Calculated properties

Q: What does r²SCAN give for CaMgAgZn2 (Imm2)?
A: The interband part of Im ε(ω) at a photon energy of 3 eV is 4.7 and the interband part of Im ε(ω) at a photon energy of 5 eV is 2.9.

Q: What does r²SCAN give for PtRh3 (Pm-3m, no. 221)?
A: The interband part of Im ε(ω) at a photon energy of 0.5 eV is 88, the interband part of Im ε(ω) at a photon energy of 0.75 eV is 64, the interband part of Im ε(ω) at a photon energy of 1 eV is 56, the interband part of Im ε(ω) at a photon energy of 1.25 eV is 48, the interband part of Im ε(ω) at a photon energy of 1.5 eV is 43 and the interband part of Im ε(ω) at a photon energy of 2 eV is 28.

Q: What does r²SCAN give for SnAu8Cu2 (Cmmm, no. 65)?
A: The interband part of Im ε(ω) at a photon energy of 3 eV is 8.9 and the interband part of Im ε(ω) at a photon energy of 5 eV is 5.0.

Task: estimate the r²SCAN result for NiNbBiSe3 (P21/m, no. 11).
Answer: interband part of Im ε(ω) at a photon energy of 3 eV 11 and interband part of Im ε(ω) at a photon energy of 5 eV 7.3

Q: What does r²SCAN give for Ga3PdLa (Cmcm, no. 63)?
A: The interband part of Im ε(ω) at a photon energy of 0.5 eV is 53, the interband part of Im ε(ω) at a photon energy of 0.75 eV is 47, the interband part of Im ε(ω) at a photon energy of 1 eV is 31, the interband part of Im ε(ω) at a photon energy of 1.25 eV is 24, the interband part of Im ε(ω) at a photon energy of 1.5 eV is 22 and the interband part of Im ε(ω) at a photon energy of 2 eV is 18.

Task: estimate the r²SCAN result for ZnAu3Pd4 (I4/mmm, no. 139).
Answer: interband part of Im ε(ω) at a photon energy of 0.5 eV 75, interband part of Im ε(ω) at a photon energy of 0.75 eV 47, interband part of Im ε(ω) at a photon energy of 1 eV 28, interband part of Im ε(ω) at a photon energy of 1.25 eV 25, interband part of Im ε(ω) at a photon energy of 1.5 eV 23 and interband part of Im ε(ω) at a photon energy of 2 eV 17

Task: estimate the r²SCAN result for SnIn (P4/mmm, no. 123).
Answer: interband part of Im ε(ω) at a photon energy of 0.5 eV 123, interband part of Im ε(ω) at a photon energy of 0.75 eV 54, interband part of Im ε(ω) at a photon energy of 1 eV 37, interband part of Im ε(ω) at a photon energy of 1.25 eV 40, interband part of Im ε(ω) at a photon energy of 1.5 eV 48 and interband part of Im ε(ω) at a photon energy of 2 eV 21

Task: estimate the r²SCAN result for AuCu3Sc4 (Pmmm, no. 47).
Answer: interband part of Im ε(ω) at a photon energy of 0.5 eV 72, interband part of Im ε(ω) at a photon energy of 0.75 eV 31, interband part of Im ε(ω) at a photon energy of 1 eV 13, interband part of Im ε(ω) at a photon energy of 1.25 eV 8.1, interband part of Im ε(ω) at a photon energy of 1.5 eV 7.3 and interband part of Im ε(ω) at a photon energy of 2 eV 6.4

Q: What does r²SCAN give for CoFe7 (Im-3m, no. 229)?
A: The interband part of Im ε(ω) at a photon energy of 0.5 eV is 22, the interband part of Im ε(ω) at a photon energy of 0.75 eV is 22, the interband part of Im ε(ω) at a photon energy of 1 eV is 18, the interband part of Im ε(ω) at a photon energy of 1.25 eV is 22, the interband part of Im ε(ω) at a photon energy of 1.5 eV is 21 and the interband part of Im ε(ω) at a photon energy of 2 eV is 18.

Task: estimate the r²SCAN result for In9Sc2Ca (P4/mmm, no. 123).
Answer: interband part of Im ε(ω) at a photon energy of 0.5 eV 52, interband part of Im ε(ω) at a photon energy of 0.75 eV 51, interband part of Im ε(ω) at a photon energy of 1 eV 55, interband part of Im ε(ω) at a photon energy of 1.25 eV 48, interband part of Im ε(ω) at a photon energy of 1.5 eV 43 and interband part of Im ε(ω) at a photon energy of 2 eV 23

Task: estimate the r²SCAN result for Ga3ZnCu (P-1, no. 2).
Answer: interband part of Im ε(ω) at a photon energy of 3 eV 22 and interband part of Im ε(ω) at a photon energy of 5 eV 6.8

Task: estimate the r²SCAN result for La2Cu4GaSn3 (P-4m2).
Answer: interband part of Im ε(ω) at a photon energy of 0.5 eV 51, interband part of Im ε(ω) at a photon energy of 0.75 eV 28, interband part of Im ε(ω) at a photon energy of 1 eV 18, interband part of Im ε(ω) at a photon energy of 1.25 eV 15, interband part of Im ε(ω) at a photon energy of 1.5 eV 18 and interband part of Im ε(ω) at a photon energy of 2 eV 17

Q: What does r²SCAN give for AgCu2La (R-3m, no. 166)?
A: The interband part of Im ε(ω) at a photon energy of 0.5 eV is 42, the interband part of Im ε(ω) at a photon energy of 0.75 eV is 46, the interband part of Im ε(ω) at a photon energy of 1 eV is 40, the interband part of Im ε(ω) at a photon energy of 1.25 eV is 25, the interband part of Im ε(ω) at a photon energy of 1.5 eV is 17 and the interband part of Im ε(ω) at a photon energy of 2 eV is 11.

Task: estimate the r²SCAN result for Ru5IrGa6 (Immm).
Answer: interband part of Im ε(ω) at a photon energy of 3 eV 11 and interband part of Im ε(ω) at a photon energy of 5 eV 6.0

Q: What does r²SCAN give for IrYSi (P4/nmm, no. 129)?
A: The interband part of Im ε(ω) at a photon energy of 0.5 eV is 28, the interband part of Im ε(ω) at a photon energy of 0.75 eV is 30, the interband part of Im ε(ω) at a photon energy of 1 eV is 27, the interband part of Im ε(ω) at a photon energy of 1.25 eV is 21, the interband part of Im ε(ω) at a photon energy of 1.5 eV is 19 and the interband part of Im ε(ω) at a photon energy of 2 eV is 15.

Q: What does r²SCAN give for Al3RhRu2 (P4/mmm, no. 123)?
A: The interband part of Im ε(ω) at a photon energy of 0.5 eV is 41, the interband part of Im ε(ω) at a photon energy of 0.75 eV is 17, the interband part of Im ε(ω) at a photon energy of 1 eV is 11, the interband part of Im ε(ω) at a photon energy of 1.25 eV is 8.6, the interband part of Im ε(ω) at a photon energy of 1.5 eV is 7.2 and the interband part of Im ε(ω) at a photon energy of 2 eV is 6.9.

Q: What does r²SCAN give for AgCa2N (R3m, no. 160)?
A: The interband part of Im ε(ω) at a photon energy of 3 eV is 8.1 and the interband part of Im ε(ω) at a photon energy of 5 eV is 2.6.

Q: What does r²SCAN give for Y4Mg3Au (P4/mmm)?
A: The interband part of Im ε(ω) at a photon energy of 3 eV is 9.3 and the interband part of Im ε(ω) at a photon energy of 5 eV is 5.4.

Task: estimate the r2SCAN+rVV10 result for Bi3In4 (R-3, no. 148).
Answer: interband part of Im ε(ω) at a photon energy of 3 eV 13 and interband part of Im ε(ω) at a photon energy of 5 eV 3.1

Task: estimate the r²SCAN result for Al4MgLa5 (P4/mmm, no. 123).
Answer: interband part of Im ε(ω) at a photon energy of 0.5 eV 32, interband part of Im ε(ω) at a photon energy of 0.75 eV 33, interband part of Im ε(ω) at a photon energy of 1 eV 40, interband part of Im ε(ω) at a photon energy of 1.25 eV 52, interband part of Im ε(ω) at a photon energy of 1.5 eV 38 and interband part of Im ε(ω) at a photon energy of 2 eV 22

Task: estimate the r²SCAN result for HfSc3GeSi7 (Pmm2, no. 25).
Answer: interband part of Im ε(ω) at a photon energy of 0.5 eV 51, interband part of Im ε(ω) at a photon energy of 0.75 eV 36, interband part of Im ε(ω) at a photon energy of 1 eV 26, interband part of Im ε(ω) at a photon energy of 1.25 eV 24, interband part of Im ε(ω) at a photon energy of 1.5 eV 24 and interband part of Im ε(ω) at a photon energy of 2 eV 22

Task: estimate the r²SCAN result for SrMg4Ga (Cmcm).
Answer: interband part of Im ε(ω) at a photon energy of 0.5 eV 61, interband part of Im ε(ω) at a photon energy of 0.75 eV 46, interband part of Im ε(ω) at a photon energy of 1 eV 40, interband part of Im ε(ω) at a photon energy of 1.25 eV 26, interband part of Im ε(ω) at a photon energy of 1.5 eV 23 and interband part of Im ε(ω) at a photon energy of 2 eV 26

Q: What does r²SCAN give for Au5RhY6 (Immm, no. 71)?
A: The interband part of Im ε(ω) at a photon energy of 0.5 eV is 70, the interband part of Im ε(ω) at a photon energy of 0.75 eV is 31, the interband part of Im ε(ω) at a photon energy of 1 eV is 18, the interband part of Im ε(ω) at a photon energy of 1.25 eV is 10, the interband part of Im ε(ω) at a photon energy of 1.5 eV is 6.6 and the interband part of Im ε(ω) at a photon energy of 2 eV is 5.3.

Task: estimate the r²SCAN result for Ga2Ag3Ca (P6/mmm, no. 191).
Answer: interband part of Im ε(ω) at a photon energy of 0.5 eV 64, interband part of Im ε(ω) at a photon energy of 0.75 eV 65, interband part of Im ε(ω) at a photon energy of 1 eV 44, interband part of Im ε(ω) at a photon energy of 1.25 eV 21, interband part of Im ε(ω) at a photon energy of 1.5 eV 17 and interband part of Im ε(ω) at a photon energy of 2 eV 15